crystal  symmetry  functional  remark  excess enthalpy over a mechanical mixture of Pm-3m SrTiO3 and Pm-3m SrRuO3 [meV atom⁻¹]
Sr2TiRuO6  Fm-3m  TM  doubtful: the cell and its end members may not have kept one structure  -29.28